First-principles data

bare NiSi(010), in the setting Pnma, whose b is the shortest axis, O atom (in CO; bonded to C) of reacted Mo(CO)6 (split into C5MoO5 (on Ni and Si) and CO (on Ni)), coverage 0.89 per nm²
functional: RPBE ΔSCF on r2SCAN+rVV10 geometries
remark: its lab check passed, but had no case like this; the thin slab distorts; the surface is metastable, as it has a lower form; other products may be lower
O 1s core-level binding energy relative to E_F (calibrated against one experimental peak): 532.72 eV

hydroxylated (-111) surface of monoclinic HfO₂ with 2.3 terminal and 2.3 bridging OH groups per nm², surface O atom (bonded to Hf, and to Hf of the adsorbate; accepting an H bond from O; level with the adsorbate-free surface's top heavy atom) beside the adsorbed product of the step O-H* + Hf(OMe)4 → O-Hf(OMe)3* + MeOH, coverage 0.76 per nm²
functional: r2SCAN ΔSCF on r2SCAN+rVV10 geometries
remark: its lab check passed, but had no case like this; the product may have lower forms
O 1s BE (vs. E_vac of the adsorbate-free surface, one-point calibration to experiment): 535.02 eV
O 1s CLS relative to the substrate component: -0.18 eV
O 1s BE shift from the substrate line (initial-state part only): -0.30 eV
final-state (screening) contribution to the O 1s binding energy shift from the substrate line: 0.12 eV